{"formula": "Li2Ti3O6", "sg": "Fddd", "xc": "r²SCAN", "remark": "the magnetic order is undecided", "maximum magnetic moment on an individual atom [Bohr magnetons]": 0.41, "μ_0M_s [T]": 0.20, "absolute DOS spin polarization at E_F [%]": 39, "ferromagnetic stabilization energy relative to the lowest competing magnetic order [meV per magnetic atom]": 1}
{"formula": "MnTe", "sg": "P4/nmm", "experiment": "MnTe (NiAs type, P63/mmc): ordered moment 5 μB (for Mn)", "xc": "r²SCAN+rVV10", "maximum magnetic moment on an individual atom [Bohr magnetons]": 4.19, "μ_0M_s [T]": 0.00, "ferromagnetic stabilization energy relative to the lowest competing magnetic order [meV per magnetic atom]": -340}
{"formula": "FeLaC2", "sg": "Amm2", "xc": "r²SCAN", "maximum magnetic moment on an individual atom [Bohr magnetons]": 1.98, "μ_0M_s [T]": 0.00, "absolute DOS spin polarization at E_F [%]": 0.00, "ferromagnetic stabilization energy relative to the lowest competing magnetic order [meV per magnetic atom]": -116}
{"formula": "SrRhO3", "sg": "Pnma", "xc": "r²SCAN", "maximum magnetic moment on an individual atom [Bohr magnetons]": 0.50, "μ_0M_s [T]": 0.19, "absolute DOS spin polarization at E_F [%]": 100, "ferromagnetic stabilization energy relative to the lowest competing magnetic order [meV per magnetic atom]": 27}